First-principles data

* HCHO on α-quartz SiO2(0001) with 9.7 geminal silanols per nm², coverage 0.70 × 10¹⁴ cm⁻², molecular state: r2SCAN+rVV10 (remark: this method missed its lab check; at best metastable, as a reacted form is lower in r2SCAN+rVV10) adsorption energy (negative if bound) -0.39 eV
* atomic F adsorbed on amorphous HfO2 with 6.7 F per nm², coverage of 0.84 nm⁻²: r2SCAN+rVV10 (remark: not checked against measurements; one small patch, and a learned potential made the glass; the surface is metastable, as it has a lower form) adsorption energy (negative if bound) -2.91 eV, E(adsorbate/surface) − E(surface) − ½E(F2) -2.05 eV
* RuOF adsorbed on Ru(0001) already carrying 5.9 N adatoms per square nanometre, 1.02 nm² of surface per periodic cell: optB88-vdW//rev-vdW-DF2 (remark: the same calculation in rev-vdW-DF2 missed its lab check on clean surfaces) adsorption energy E_ads (negative = bound) -3.87 eV, coverage-induced change in adsorption energy from the clean surface (positive if weaker) 1.03 eV
* cyclo[C(CCH)CHCHCHCHCH] adsorbed on Mo(110) precovered with 10.7 O per nm², 1.12 nm² cell: r2SCAN+rVV10//rev-vdW-DF2 (remark: the same calculation in rev-vdW-DF2 missed its lab check on clean surfaces; the layer rearranges into a higher form than its reference, and a lower one may exist; the layer has a lower arrangement that the search missed) adsorption energy E_ads (negative = bound) -4.01 eV, coverage-induced change in adsorption energy from the clean surface (positive if weaker) 2.11 eV
* 1,3-dimethylimidazol-2-ylidene adsorbed on Si(100)-(2×1), with one Cl on each dimer atom, coverage 0.85 × 10¹⁴ cm⁻², molecular state: r2SCAN+rVV10 (remark: not checked against measurements; a bond of the surface opens) adsorption energy (negative if bound) -1.05 eV
* SiMe3(NEt2) adsorbed on amorphous Al2O3 with 7.2 OH per nm², coverage 0.90 × 10¹⁴ cm⁻², molecular state: rev-vdW-DF2//r2SCAN+rVV10 (remark: not checked against measurements; one small patch, and a learned potential made the glass; the surface is metastable, as it has a lower form) adsorption energy (negative if bound) -1.00 eV